Calculated properties

Calculations on Al-site Be in 2H-AlN (charge 0, spin 1/2, about C3v symmetry, nucleus: Al with 4 N at 1.89 to 1.90 Å, 2.83 Å from the atom with the most spin) with r²SCAN on HSE06 geometries yield a quadrupole coupling eQVzz/h of ²⁷Al of 1.58 MHz and a net spin on the atom (in its Voronoi cell) of -0.003 electrons.
Calculations on F on O's site next to Y on Al's site in α-Al2O3 (R-3c) (charge 0, spin 1/2, about C1 symmetry, nucleus: Al with 6 O at 1.85 to 1.98 Å, 5.41 Å from the atom with the most spin) with hybrid DFT (HSE06) (remark: this charge is never the stable one) yield a quadrupole coupling eQVzz/h of ²⁷Al of 2.36 MHz, a field-gradient asymmetry η of 0.79, a net spin on the atom (in its Voronoi cell) of 0.005 electrons, a net s spin on the atom (in its PAW sphere) of 0.002 electrons, a net p spin on the atom (in its PAW sphere) of 0.002 electrons and a net d spin on the atom (in its PAW sphere) of 0.001 electrons.
Calculations on Ge-site Si paired with Ge-site Al in α-quartz GeO₂ (charge 0, spin 1/2, about C1 symmetry, nucleus: Al with 4 O at 1.70 to 1.87 Å, part of the defect, 1.87 Å from the atom with the most spin) with r²SCAN on HSE06 geometries (remark: HSE06, which gave the structure, may spread the hole too far) yield a quadrupole coupling eQVzz/h of ²⁷Al of 14.2 MHz and a net spin on the atom (in its Voronoi cell) of -0.013 electrons.
With PBEsol on HSE06 geometries, we obtain for Al on Hf's site next to W on Hf's site in HfZrO4 (Pc) (polar orthorhombic phase, Hf and Zr in alternate (001) planes, charge 0, spin 1/2, about C1 symmetry, nucleus: Al with 6 O at 1.89 to 2.13 Å, part of the defect, 3.76 Å from the atom with the most spin) (remark: the sign means little, as η is near 1) a quadrupole coupling eQVzz/h of ²⁷Al of 2.80 MHz.